When the (010) surface of W2Mo (Fmmm) (11.1 Å film) is calculated with DFT (PBEsol), the avg. NN distance rNN is 2.667 Å, the film thickness measured between the outermost atomic centers is 8.744 Å and the smallest interatomic separation is 2.644 Å.
We ran DFT (LDA) on α-cristobalite-like CO2 and found that its computed Eg (direct) is 6.604 eV.
When neutral interstitial Th in ThRhSi3 (I4mm) (25-atom cell, from the pure elements) is calculated with DFT (r2SCAN), the formation energy E_f is 7.12 eV.
We ran WC on the Ge3Sn(11-20) surface (P3m1) (6.2 Å film, hydrogen-capped) and found that its computed band gap Eg is 1.85 eV.
When spinel MgIn2O4 is calculated with DFT (r2SCAN), the electron effective mass m* is 0.27 m0.
When CdMg3Se4 (P-43m) is calculated with DFT (PBE), the total (electronic + ionic) dielectric constant is 8.1.
When a slab cut parallel to the (111) plane of TiPt3 (about 9 Å thick, with In for the outermost Pt) is calculated with DFT (PBE), the work function φ is 3.89 eV.
When the Ge2Si3(001) surface (C2/m) (16.0 Å film, hydrogen-capped) is calculated with DFT (PBEsol), the computed Eg (direct) is 0.727 eV.
When the Fe2CoNi(110) surface (P4/mmm) (4.0 Å film) is calculated with DFT (r2SCAN) (remark: doubtful: the cells may differ in a second way, such as a distortion that only some of them made, so their differences needn't come from the stated change), the magnetic moment per atom is 2.08 μB per atom.
When the (0001) surface of hexagonal WSi2 (P6222) (11.1 Å film) is calculated with DFT (r2SCAN), the work function φ is 4.26 eV. Experiment gives WSi2 (I4/mmm) a work function of 4.62 eV.
We ran DFT (PBE) on Ta2NbN3 (P-6) and found that its electronic DOS in a window of about ±0.4 eV centered on the Fermi energy is 0.116 states/eV per atom.
When the HfZrO4(110) surface (I41/a) (7.2 Å film) is calculated with DFT (PBE), the avg. NN distance rNN is 2.020 Å, the film thickness measured between the outermost atomic centers is 5.687 Å and the smallest interatomic separation is 2.002 Å.
When Ge on the In site in InScZnO4 (R3m) (1 in 4) is calculated with r2SCAN+D3(BJ)-ATM (remark: doubtful), the energy of substitution is 2.39 eV.
When an atomically thin sheet of InGaSe2 (R3m) (2 layers) is calculated with DFT (LDA), the computed band gap Eg is 1.05 eV.
When rhombohedral perovskite LaCoO3 is calculated with DFT (PBEsol), the lattice parameter along the a axis is 5.403 Å, the lattice constant c is 12.82 Å, the ρ_calc is 7.559 g/cm^3, the avg. NN distance rNN is 2.010 Å and the smallest interatomic separation is 1.917 Å. In experiments on it, a = 5.444, c = 13.096 Å (trigonal perovskite) and the density is 7.3 g/cm³ (perovskite, from unit-cell volume).
When the (11-20) surface of Nb2SC MAX phase (P63/mmc) (8.2 Å film) is calculated with DFT (PBE), the work function φ is 4.08 eV.